Computed values

compound & symmetry & system & method & work function [eV] \\
\hline
BaAl2Ge2 & I4/mmm & (105) surface & DFT-r2SCAN & 3.18 \\
UReB3 & P63/mmc & (10-13) surface & DFT-r2SCAN & 3.79 \\
HfCuSi2 & P4/nmm & (113) surface & DFT-r2SCAN & 4.13 \\
Cu2C3S3 & P-1, triclinic & (110) slab & DFT-r2SCAN & 5.33 \\
niobium iron phosphide Nb4FeP & I422, tetragonal & (112) slab & DFT-r2SCAN & 3.90 \\
magnesium cobalt silicide Mg2Co3Si & P63/mmc, hexagonal & (10-10) slab & DFT-r2SCAN & 3.84 \\
NaTa3N5 & Cmcm & (043) surface & DFT-r2SCAN & 3.16 \\
intermetallic Ta2PtBe2 & P4/mbm, tetragonal & (301) slab & DFT-r2SCAN & 4.37 \\
intermetallic TaNbAl6 & P4/mmm, tetragonal & (101) slab & DFT-r2SCAN & 4.40 \\
D019 Ni3Sn & - & (21-30) slab, no spin & DFT-PBEsol & 4.42 \\
Pt2Ge & I4/mmm & (101) surface & DFT-r2SCAN & 5.06 \\
zirconium nitride Zr3N2 & Fddd, orthorhombic & (100) slab & r2SCAN+rVV10 & 3.12 \\
TaGa & P4/mmm & (110) surface & DFT-r2SCAN & 3.94 \\
Zr5Sn3O & P63/mcm & (10-12) surface & DFT-r2SCAN & 3.91 \\
terbium iridium germanide Tb2Ir2Ge & C2/c, monoclinic & (010) slab & DFT-r2SCAN & 3.54 \\
yttrium platinum germanide Y2PtGe & P21/m, monoclinic & (012) slab & DFT-r2SCAN & 3.67 \\
intermetallic ZrGa & Cmcm, orthorhombic & (010) slab & DFT-r2SCAN & 3.16 \\
titanium palladium nitride Ti2PdN & P63/mmc, hexagonal & (10-12) slab & DFT-r2SCAN & 3.62 \\
intermetallic Fe4CoAl5 & P4/mmm, tetragonal & (103) slab & DFT-r2SCAN & 4.33 \\
cobalt zinc silicide Co2ZnSi & P4/mmm, tetragonal & (103) slab, no spin & DFT-PBEsol & 4.73 \\
cobalt osmium boride CoOs2B2 & P4/mbm, tetragonal & (111) slab & DFT-r2SCAN & 5.20 \\
MoSi2-type Zr2Pd & I4/mmm, tetragonal & (110) slab & DFT-r2SCAN & 3.76 \\
intermetallic ScAl2 & Cmmm, orthorhombic & (151) slab & DFT-r2SCAN & 3.88 \\
rock-salt holmium antimonide & - & (100) slab & DFT-r2SCAN & 4.11 \\
intermetallic ZrTi & Pmma, orthorhombic & (100) slab & DFT-r2SCAN & 4.30 \\
anticotunnite magnesium silicide & - & (210) slab & DFT-r2SCAN & 3.92 \\
LiNdBi & Pnma & (111) surface & r2SCAN+rVV10 & 2.57 \\
B2 ZrRh & - & (210) slab & DFT-r2SCAN & 3.67 \\
BaVN2 & Cmce & (010) surface & r2SCAN+rVV10 & 2.16 \\
Ti5Al2C2N & R-3m, rhombohedral & (01-12) slab & DFT-r2SCAN & 3.97 \\
protactinium manganese germanide PaMnGe & C2/m, monoclinic & (100) slab, no spin & DFT-r2SCAN & 3.66 \\
RuCuAl2 & P4/mmm & (111) surface & DFT-r2SCAN & 4.89 \\